| formula | space group | system | theory | remark | result |
|---|---|---|---|---|---|
| ordered Hf₀.₅Ti₀.₅NiGe₂ | P4mm, no. 99 | - | PBEsol | - | bulk modulus 137 GPa |
| Ti5Co4Pt | P4/mmm | - | optB86b-vdW | - | net magnetic moment 0.11 μB per atom |
| Sb₁₀Te₃ | R-3m, no. 166 | - | LDA | doubtful: it includes the strain energy of another functional's geometry | formation energy -0.04 eV per atom |
| Pt₂CoAl₄ | P4/mmm, no. 123 | - | HISS | - | lowest optical phonon at the zone centre (negative if imaginary) 110.9 cm⁻¹ |
| Cr₆IrRh | Pm-3, no. 200 | (001) biaxial strain, ε = +1% | PBEsol | - | density of states within about 0.2 eV of the Fermi level 1.549 states/eV per atom; energy relative to the unstrained cell 3.757 meV/atom; mean in-plane stress, positive in tension 5.052 GPa |
| AgAuNiIn | P3m1 | - | HSE06 | - | density of states within about 0.2 eV of the Fermi level 0.361 states/eV per atom; mean Fermi velocity 7.231 10⁵ m/s; shear modulus (Hill average) 25.74 GPa; Young's modulus (Hill average) 71.25 GPa; elastic constant C11 118.1 GPa; elastic constant C12 84.31 GPa |
| CaNiCl₆ | R-3, no. 148 | - | LDA | - | formation energy -1.30 eV per atom |
| Sr9Cd4Bi9 | Pbam | +2% biaxial strain in the (010) plane | HSE06 | - | volume 36.0 Å³ per atom |
| PtCo₃Ni | R3m, no. 160 | uniaxial [010] strain of +1.5%, laterally clamped | PBEsol+DMFT | - | largest lasting moment of a d shell in the paramagnet 1.085 μB; largest instantaneous moment of a d shell 1.726 μB; mass enhancement of the quasiparticles 2.616 |
| Ca₂Fe₂N₃ | C2/m, no. 12 | uniaxial strain ε = -1.6% along [010] | PBEsol | - | volume 11.9 Å³ per atom |
| B2 NiMn | Pm-3m | +0.5% biaxial strain in the (001) plane | PBEsol | - | net magnetic moment 2.14 μB per atom |
| Sc₂HfZr₂Co₂ | P1, no. 1 | uniaxial strain ε = +2% along [100] | PBEsol | - | volume 18.9 Å³ per atom |
| InCdSb | R3m | - | SOGGA | - | density of states within about 0.2 eV of the Fermi level 0.431 states/eV per atom |
| VRhCoIr | Pmmm, no. 47 | (001) biaxial strain, ε = +1.6% | LDA | - | density of states within about 0.2 eV of the Fermi level 0.693 states/eV per atom; mean Fermi velocity 3.860 10⁵ m/s |
| CaMnWO₆ | P312, no. 149 | - | DSH | - | calculated band gap 4.42 eV |
| ordered MgSe₀.₅S₀.₅ | Pmc2₁, no. 26 | - | rSCAN | - | volume 24.2 Å³ per atom |
| C₂H₁₂Ga₂N₂ | P2₁/c, no. 14 | at 8 GPa | r2SCAN+rVV10 | - | volume 7.0 Å³ per atom |
| ordered GaGeTe₀.₇₅S₀.₂₅ | Pm, no. 6 | - | HSE12 | - | calculated band gap 1.16 eV |
| cubic double perovskite barium ferromolybdate | - | - | mBEEF | - | formation energy -2.57 eV per atom |
| Ir₄N | Pm-3m, no. 221 | - | r2SCAN | - | formation energy 0.84 eV per atom |
| Ca₈Ni₃Pt | Pm, no. 6 | - | PET-OMat-S (machine-learned potential) | - | formation energy -0.27 eV per atom |
| V₃Ta₂Al | P4/mmm, no. 123 | - | SOGGA | doubtful: it includes the strain energy of another functional's geometry | formation energy -0.06 eV per atom |
| Ba2WTiO6 | Fm-3m | - | PBEsol | without LO-TO splitting | highest zone-center phonon frequency 711 cm⁻¹ |
| ScRh₄Ga₃ | R-3m, no. 166 | - | r2SCAN | - | calculated band gap 0.00 eV |